DFT results

Calculations on CuPdSc$_2$ (space group P4/mmm, no. 123) with MACE-MPA-0 (machine-learned potential) (remark: without LO-TO splitting) yield a top optical phonon of 192 cm-1. With PET-MAD-S 1.6 (machine-learned potential), we obtain for Pb$_2$Ag$_2$LaSr (space group P$\bar{3}$m1, no. 164) an energy of formation of -0.55 eV/atom. Calculations on Cu2GaAlO4 (space group Pmma) with DFT-PBEsol (remark: without LO-TO splitting) yield a top optical phonon of 770 cm-1. With PET-OMat-S (machine-learned potential), we obtain for Al$_2$GaN$_2$As (space group I$\bar{4}$m2, no. 119) an elastic constant C44 of 80.98 GPa, a Poisson's ratio (Hill average) of 0.304, a Vickers hardness (empirical estimate) of 8.118 GPa, a longitudinal speed of sound in a polycrystal of 6.628 km/s, a transverse speed of sound in a polycrystal of 3.519 km/s and an elastic Debye temperature of 480.7 K. With MACE-MPA-0 (machine-learned potential), we obtain for CuRhIn$_4$ (space group I422, no. 97) a shear modulus (Hill average) of 30.63 GPa, a Young's modulus (Hill average) of 80.81 GPa, an elastic constant C11 of 119.3 GPa, an elastic constant C12 of 69.36 GPa, an elastic constant C13 of 49.04 GPa and an elastic constant C33 of 103.0 GPa. Calculations on YLuTi2N2O4 (space group C2) with r2SCAN+D3(BJ)-ATM (remark: doubtful: the cell and its end members may not have kept one structure) yield an energy of mixing from YTiNO2 and LuTiNO2 in the I212121 structure of -0.025 meV/atom. With DFT-HSE06, we obtain for CrTi$_2$H$_2$ (space group I4/mmm, no. 139) a calculated band gap of 0.00 eV. With MACE-MPA-0 (machine-learned potential), we obtain for SnBi$_2$PbO$_6$ (space group R3, no. 146) (remark: doubtful: the cell is unstable against strain in DFT) an elastic constant C11 of 103.8 GPa, an elastic constant C12 of 113.2 GPa, an elastic constant C13 of 59.35 GPa, an elastic constant C33 of 78.97 GPa and an elastic constant C44 of 18.58 GPa. With r2SCANh, we obtain for PtNiBr$_6$ (space group R$\bar{3}$, no. 148) (remark: not the ground state) a largest spin moment on one atom of 1.591 μB. Calculations on Zr2MoCu (space group P4/mmm) with DFT (LDA) yield a density of states within about 0.2 eV of the Fermi level of 0.850 states/eV per atom and a mean Fermi velocity of 3.715 10⁵ m/s. With DFT-PBEsol, we obtain for LiAlSe2O8 (space group C2/m) (remark: without LO-TO splitting) a top optical phonon of 971 cm-1. With DFT-r2SCAN, we obtain for Cu$_2$Ba$_3$O$_5$ (space group Immm, no. 71) a volume of 16.2 Å³/atom. With DFT-r2SCAN, we obtain for L12 Co$_3$Ta (space group Pm$\bar{3}$m, no. 221) a lattice constant a of 3.600 Å, a density of 12.73 g/cm³ and a mean distance to the nearest neighbour of 2.546 Å. Measurements on it find a = 3.647 Å (α, fcc) and a density of 12.25 g/cm³ (α, Cu3Au type, X-ray density, metastable phase, X-ray diffraction). With MACE-MPA-0 (machine-learned potential), we obtain for WMnAl (space group I4mm) (on the lattice of CrMnAl) a lowest optical phonon at the zone centre (negative if imaginary) of 209.4 cm⁻¹. Calculations on HfMg$_6$O$_8$ (space group Fm$\bar{3}$m, no. 225) with DFT-HSE06 yield a calculated band gap of 6.18 eV. Calculations on SbInO$_3$ (space group Pnma, no. 62) with HSE12 yield a hole mass (harmonic mean over directions) of 2.204 m_e. Calculations on ThAg$_2$Cs$_2$S$_4$ (space group C2/m, no. 12) with r2SCAN+D4 (remark: doubtful) yield a hole mass (harmonic mean over directions) of 1.036 m_e. Calculations on ZnBaBO$_3$F (space group P$\bar{6}$, no. 174) ((11$\bar{2}$0) plane strained biaxially by +3%) with DFT-r2SCAN yield an energy relative to the unstrained cell of 9.981 meV/atom and a mean in-plane stress, positive in tension of 3.744 GPa. With DFT (LDA), we obtain for InLa$_2$Ge (space group Fm$\bar{3}$m, no. 225) a density of states within about 0.2 eV of the Fermi level of 0.850 states/eV per atom and a mean Fermi velocity of 4.181 10⁵ m/s. With SevenNet-l3i5 (machine-learned potential), we obtain for TiLa$_2$CaO$_6$ (space group R3, no. 146) a bulk modulus of 99 GPa. With DFT-r2SCAN, we obtain for ordered Ba$_{0.5}$Ca$_{0.5}$LiP (space group P$\bar{3}$m1, no. 164) a density of 3.174 g/cm³, a mean distance to the nearest neighbour of 2.762 Å, a lattice constant a of 4.420 Å, a lattice constant c of 7.828 Å and a mean distance from the Li site to its 3 nearest neighbours of 2.567 Å. Calculations on Sc$_3$P$_2$Se (space group Immm, no. 71) with MACE-MPA-0 (machine-learned potential) yield a shear modulus (Hill average) of 66.31 GPa, a Young's modulus (Hill average) of 158.9 GPa, a Poisson's ratio (Hill average) of 0.198, a longitudinal speed of sound in a polycrystal of 6.664 km/s, a transverse speed of sound in a polycrystal of 4.087 km/s and an elastic Debye temperature of 501.4 K. Calculations on FeCa$_2$O$_2$F$_2$ (space group I4/mmm, no. 139) with DFT-r2SCAN yield a density of 3.826 g/cm³, a mean distance to the nearest neighbour of 2.178 Å, a lattice constant a of 3.884 Å, a lattice constant c of 11.85 Å and a mean distance from the Ca site to its 8 nearest neighbours of 2.446 Å. With DFT (LDA), we obtain for CuAgScSi (space group F$\bar{4}$3m, no. 216) an energy of formation of -0.26 eV/atom.